DFT results

formula; space group; method; resistivity times mean free path along worst axis [×10⁻¹⁶ Ω m²]
TiNbIrPt; Pmmm, No. 47; DFT (r2SCAN); 6.88